Calculated properties

Ti2PbSrO6 (P4/mmm), -3% uniaxial strain along [001], other dimensions held
functional: GGA-PBE
remark: doubtful
hole effective mass (harmonic mean over directions): 1.701 m₀

Cs2Nb2I3Br3 (Amm2)
functional: r²SCAN
remark: doubtful
hole effective mass (harmonic mean over directions): 1.243 m₀

Pd2LaGe2 (I4/mmm), +2% uniaxial strain along [100]
functional: r²SCAN
DOS near EF (about ±0.2 eV): 0.500 states/eV per atom
E(ε) − E(0): 2.635 meV atom⁻¹
stress along the uniaxial loading direction (positive for tension): 2.343 GPa

fluorite-type Ga2Pt (Fm-3m), on the lattice of PtAl2
functional: GGA-PBEsol
C44: 29.83 GPa

GaIn2Sb3 (I-4m2)
functional: GGA-PBE
theoretical density: 5.362 g/cm³
average nearest-neighbour interatomic distance: 2.794 Å
a-axis lattice constant: 4.596 Å
lattice parameter c: 19.49 Å
mean distance between the antimony site and the 4 closest atoms: 2.815 Å

Ge2NF (Aem2)
functional: GGA-PBEsol
theoretical electronic band gap: 0.43 eV

MoCrC2 (Pmm2)
functional: SevenNet-l3i5 (machine-learned potential)
atomic volume: 9.5 A^3/atom

Sn2Au3Co3 (R3m), at 6 GPa
functional: optB88-vdW
net magnetization: 0.43 μB per atom